First-principles data

[LDA against the same mixture relaxed again] monoclinic C5Nb6, compare: mixture: formation energy with respect to competing phases (LDA) = -68 meV/atom
[LDA against the same mixture relaxed again] Fe2Si3Y3 (Cmcm), compare: mixture: formation energy with respect to competing phases (LDA) = -35 meV/atom